Simulation summary

Crystal & Space group & Case & Theory & Remark & Result \\
\hline
Ni2 Se1 & Cmcm & - & HSEsol & - & density of states within about 0.2 eV of the Fermi level 0.534 states/eV per atom \\
Al1 W1 & Cmcm & - & r²SCAN & - & volume 15.1 Å³/atom \\
ordered Si$_{2.5}$Ge$_{0.5}$P$_{4}$ & Cc & - & HSE06 & - & theoretical band gap 1.19 eV \\
ordered Sn$_{0.25}$Ge$_{0.75}$O & P1 & - & HSE06 & - & theoretical band gap 2.50 eV \\
Mo1 Nb1 Si1 & Fmmm & - & PET-OMAD-S (machine-learned potential) & - & shear modulus (Hill average) 96.22 GPa; Young's modulus (Hill average) 248.0 GPa; Poisson's ratio (Hill average) 0.289; longitudinal speed of sound in a polycrystal 6.369 km/s; transverse speed of sound in a polycrystal 3.471 km/s; elastic Debye temperature 467.0 K \\
Cd3HgS2Se2 & R3m & +1% biaxial strain in the (10-10) plane & r²SCAN & - & lattice constant c 42.10 Å; density 5.740 g/cm³; mean distance to the nearest neighbour 2.595 Å; shortest distance from Cd to its first shell of neighbours 2.553 Å; longest distance from Cd to its first shell of neighbours 2.671 Å; strain normal to the (10-10) plane -1.118 % \\
Rb3KSe2 & P-4m2 & - & PET-MAD-S 1.6 (machine-learned potential) & - & elastic constant C44 5.57 GPa; Poisson's ratio (Hill average) 0.307; longitudinal speed of sound in a polycrystal 2.849 km/s; transverse speed of sound in a polycrystal 1.503 km/s; elastic Debye temperature 144.1 K \\
ScZrCoZn & P4mm & +4.5% shear strain between [001] and [100] & WC & - & density of states within about 0.2 eV of the Fermi level 0.791 states/eV per atom; mean Fermi velocity 2.542 10⁵ m/s; spin polarisation near the Fermi level -0.94 %; largest spin moment on one atom 0.798 μB \\
Ag1 Cs1 Te1 & P6$_{3}$/mmc & - & r²SCAN & - & mean electron mass 0.11 m_e \\
In2 S1 Sn1 & I$\bar{4}$2d & (001) plane strained biaxially by -0.75% & r²SCAN & - & lattice constant a 6.188 Å; lattice constant c 12.89 Å; density 5.118 g/cm³; mean distance to the nearest neighbour 2.689 Å; shortest distance from S to its first shell of neighbours 2.660 Å; longest distance from S to its first shell of neighbours 2.660 Å \\
C1 N3 Ta1 W3 & Pmm2 & - & PBEsol & - & bulk modulus 397 GPa \\
Rh1 Ru6 Ti1 & Fm$\bar{3}$m & - & revTPSS & - & density of states within about 0.2 eV of the Fermi level 0.995 states/eV per atom \\
In1 Pd3 Sr2 & R$\bar{3}$m & - & HSE06 & - & elastic constant C33 141.5 GPa; elastic constant C44 19.56 GPa; Poisson's ratio (Hill average) 0.324; longitudinal speed of sound in a polycrystal 3.716 km/s; transverse speed of sound in a polycrystal 1.898 km/s; elastic Debye temperature 225.1 K \\
V2W3C2N3 & P-6m2 & - & MACE-MPA-0 (machine-learned potential) & - & lowest optical phonon at the zone centre (negative if imaginary) 62.79 cm⁻¹ \\
Bi1 Cs2 La1 S4 & P2/m & fixed Rb$_{2}$LaBiS$_{4}$ cell & r²SCAN & - & lowest optical phonon at the zone centre (negative if imaginary) 22.45 cm⁻¹; mean electronic relative permittivity 5.717; long-wavelength refractive index (mean over directions) 2.391 \\
ordered W$_{0.5}$Mo$_{0.5}$Se$_{1.25}$Te$_{0.75}$ & P3m1 & - & r2SCAN+rVV10 & - & volume 22.4 Å³/atom \\
GaSbO4 & P2/c & - & PBEsol & without LO-TO splitting & top optical phonon 750 cm-1 \\
Ag3PtCu2Al2 & Fmmm & - & PET-MAD-S 1.6 (machine-learned potential) & - & bulk modulus 125 GPa \\
In2Ga2S3Se & P3m1 & at 3 GPa & rVV10 & - & theoretical band gap 0.56 eV \\
Pt1 S10 Sn2 Zr2 & P$\bar{3}$m1 & at 1.5 gigapascals & HSE06+D3(BJ) & - & theoretical smallest direct gap 1.768 eV \\
Ge7 S2 Se2 Te3 & R$\bar{3}$m & - & PET-OMat-S (machine-learned potential) & - & energy of formation -0.13 eV/atom \\
Al1 Nb4 W3 & Pmmm & - & PBEsol & - & phonon-limited resistivity at 300 K 17.7 μΩ cm \\
Al2 Cu1 Pd1 Ti2 & C2/m & - & PBEsol & - & lowest optical phonon at the zone centre (negative if imaginary) 81.78 cm⁻¹ \\
As2 Au4 Sr1 & R$\bar{3}$m & - & HSE06 & doubtful: it includes the strain energy of another functional's geometry & energy of formation -0.33 eV/atom \\